When gaseous AlHMe2 (name: hydridodimethylaluminium (DMAH)) is calculated with binary-encounter-Bethe (BEB) theory on Hartree-Fock orbitals with an ωB97M-V threshold (remark: not checked against measurements), the total electron-impact ionization cross section at 100 eV is 9.14 Å², the total electron-impact ionization cross section at 200 eV is 6.95 Å², the total electron-impact ionization cross section at 500 eV is 3.94 Å² and the total electron-impact ionization cross section at 1000 eV is 2.36 Å². We ran r²SCAN on the beryllium interstitial in gallium nitride (GaN) (minimum-energy configuration at every charge state) (remark: not checked against measurements) and found that its relaxation volume (charge +2, Fermi level at the valence band top) is 7.6 Å³, its relaxation volume (charge +2, Fermi level at the conduction band bottom) is 19.0 Å³, its slope of the formation energy with tensile biaxial strain in the (001) plane (charge +2, Fermi level at the valence band top) is -142 meV/% and its slope of the formation energy with tensile strain under uniaxial stress along [100] (charge +2, Fermi level at the valence band top) is -48 meV/%. When an anatase cell of 8 TiO2 units in which barium replaces 1 of the titanium atoms and fluorine replaces 2 of the oxygen atoms (stress-free P-42m cell, most stable atomic arrangement found) is calculated with DD-PBE0 on r2SCAN+rVV10 geometries (remark: not checked against measurements), the calculated band gap is 3.64 eV. We ran rev-vdW-DF2 on SiHCl2(a) → SiHCl(a) + Cl(a) on the Si-terminated (110) face of Mo3Si (remark: not checked against measurements) and found that its reaction energy (each species adsorbed separately) is -0.02 eV. When a free-standing (100) film of 6 cation layers cut from polar orthorhombic (Pca21) Hf0.5Zr0.5O2 (polar axis c, Hf and Zr in alternate planes, at -3% biaxial strain, bare) is calculated with r2SCAN+rVV10 (remark: the same calculation in HSE06 missed its lab check; the k-mesh can miss a band edge), the ionisation energy (from the bulk band edge, polarization's positive face) is 7.97 eV and the ionisation energy (from the bulk band edge, polarization's negative face) is 8.15 eV. We ran r²SCAN on nonpolar layered hexagonal Al0.75Sc0.25N with its layers held flat and magnesium substituting for 4.17% of the cations and oxygen for 4.17% of the anions (cell and ions relaxed to zero stress, single Al34Sc12Mg2N46O2 SQS cell) (remark: not checked against measurements) and found that its lattice constant a is 3.402 Å and its lattice constant c is 4.275 Å. We ran rev-vdW-DF2 on breakdown of CNH already adsorbed on Ni/Si-terminated NiSi(111) into NH* and adsorbed C (remark: not checked against measurements; the surface itself rearranges) and found that its reaction energy (each species adsorbed separately) is -0.39 eV. We ran LAK on r2SCAN geometries on an O atom (bonded to 1 In, 2 Ga and 1 Zn; 3.13 Å from the defect) at interstitial H (charge -1; as a hydroxyl; nearest metals Zn at 2.3 Å, Zn at 2.6 Å, In at 2.9 Å, In at 3.0 Å and In at 3.3 Å) in InGaZnO4 (amorphous, low density, 5.24 g/cm³) (remark: such values missed their lab check; a learned potential made the glass; metals trap two of the electrons, and in HSE06 such forms are almost never as stable as charge +1) and found that its quadrupole coupling C_Q of ¹⁷O is 1.14 MHz.